{"compound": "La2Zn6Sn3", "space_group": "P-62m", "method": "DFT (r2SCAN)", "density [g/cm³]": 7.056, "mean distance to the nearest neighbour [Å]": 2.756, "lattice constant a [Å]": 8.014, "lattice constant c [Å]": 4.342, "mean distance from Sn to its 5 nearest neighbours [Å]": 2.713}
{"compound": "CaSr2AsBr3", "space_group": "P4/mmm, No. 123", "method": "DFT (r2SCAN)", "density [g/cm³]": 3.765, "mean distance to the nearest neighbour [Å]": 3.053, "lattice constant a [Å]": 6.194, "lattice constant c [Å]": 6.091, "mean distance from Ca to its 6 nearest neighbours [Å]": 3.080, "mean distance from Sr to its 6 nearest neighbours [Å]": 3.080}